Computed values

strontium zinc oxide (#152) was studied in PBEsol, where its electron effective mass equals 0.36 electron masses.
PbZn3S4 (P-43m) was studied in PBEsol, where its electron effective mass equals 0.32 electron masses.